Calculated properties

Crystal, Space group, Case, Method, Remark, Result
SiSbS3, #148, -, HSE06+D3(BJ), doubtful, 589 nm refractive index 3.617
LiRhSe2, #164, -, MGGAC, "doubtful: the k-mesh, or the interpolation on it, may be too coarse", 589 nm refractive index 3.575; absorption index k at 193 nm 1.194
ScNiCuSn, F-43m, -, DFT-PBEsol, doubtful, 589 nm refractive index 3.067
ScHf2B6, P-31m, "W substituting for Hf, 1 in 12", DFT-r2SCAN, -, 589 nm refractive index 3.773; 193 nm refractive index 2.033; absorption index k at 193 nm 1.851
YCu4AlGa, #119, -, mBEEF, doubtful, 589 nm refractive index 3.443; absorption index k at 589 nm 3.346
MoSiGe, #153, -, optB86b-vdW, doubtful, 589 nm refractive index 5.053; absorption index k at 589 nm 2.642
KTl2AgH4, Imm2, -, DFT-HSE06, doubtful: two programs disagree under PBEsol, 589 nm refractive index 2.890
ordered Zr0.5Ti0.5NH, #99, -, DFT-PBEsol, doubtful: two programs disagree under PBEsol, 589 nm refractive index 4.077
rhombohedral BiAlO3, -, "Se_Al, 1 in 8", DFT-r2SCAN, -, 589 nm refractive index 2.229; absorption index k at 589 nm 0.122; 193 nm refractive index 2.520; absorption index k at 193 nm 1.643
Mg2NbSb3, #63, -, DFT-r2SCAN, doubtful, 589 nm refractive index 2.981
Cd2Si, #225, -, SCAN, doubtful, 589 nm refractive index 3.819; 193 nm refractive index 0.533
Pt2BiSbAs2, P21, -, TPSS, doubtful, 589 nm refractive index 4.726
Ca6SbP5, #157, -, DFT-PBEsol, doubtful, 589 nm refractive index 3.178; absorption index k at 589 nm 2.208
PtAuB2, F222, -, DFT-PBEsol, -, 589 nm refractive index 2.123; absorption index k at 193 nm 1.839
ScPtCuSn, #216, -, DFT-r2SCAN, doubtful, 589 nm refractive index 2.554
ZnPbSe2, P4/mmm, -, optB88-vdW, doubtful, 589 nm refractive index 3.041
AuCuSn, #129, -, DFT-PBEsol, -, 589 nm refractive index 1.942; absorption index k at 589 nm 5.271; absorption index k at 193 nm 1.825
ordered PbSe0.375Te0.25S0.375, #10, -, DFT-r2SCAN, doubtful: two programs disagree under PBEsol, 589 nm refractive index 5.667
ZrFe2Sn, #225, -, DFT-PBEsol, -, 589 nm refractive index 3.660; 193 nm refractive index 1.650; absorption index k at 193 nm 2.138
TaNbVN3, #156, "C_N (next to 3 Nb and 3 Ta), 16.7% C", DFT-PBEsol, doubtful: two programs disagree under PBEsol, 589 nm refractive index 4.475; absorption index k at 589 nm 2.096; absorption index k at 193 nm 2.501
AgAsSe, #62, -, DFT-r2SCAN, doubtful, 589 nm refractive index 3.410
IrSn2Pb2, #30, -, rev-vdW-DF2, doubtful, 589 nm refractive index 3.161; absorption index k at 589 nm 4.215
RuAl3, #136, -, DFT-r2SCAN, doubtful: two programs disagree under PBEsol, 589 nm refractive index 4.329; absorption index k at 589 nm 1.555
VMnNiGa, #216, -, DFT-r2SCAN, doubtful: two programs disagree under PBEsol, 589 nm refractive index 4.789; absorption index k at 589 nm 2.711
Cd8SeTe7, Pmm2, -, TASK, doubtful, 589 nm refractive index 2.733; 193 nm refractive index 1.748; absorption index k at 193 nm 1.676
Hf2In4Ga, #127, "Ga_i^{0}, 28-atom cell", revTPSS, doubtful, 589 nm refractive index 3.836
Hf2As, P4/nmm, -, MS-B86bl, -, 589 nm refractive index 3.362; 193 nm refractive index 1.891; absorption index k at 193 nm 2.503
ordered Rb0.5Cs0.5Au2As0.75P0.25, #21, -, DFT-r2SCAN, doubtful, 589 nm refractive index 3.000
C15 NbCo2, -, "vanadium-on-Co substitution, 1 in 16", DFT-r2SCAN, -, 589 nm refractive index 3.109; 193 nm refractive index 1.023
TaAg3, #123, -, DFT-r2SCAN, doubtful: two programs disagree under PBEsol, 589 nm refractive index 2.897; absorption index k at 193 nm 1.874
Ru3Pt5Al8, #221, -, DFT-r2SCAN, doubtful: two programs disagree under PBEsol, 589 nm refractive index 2.571; 193 nm refractive index 2.457
post-perovskite calcium iridate, -, -, DFT-PBEsol, doubtful, 589 nm refractive index 2.580; absorption index k at 589 nm 0.069; 193 nm refractive index 2.096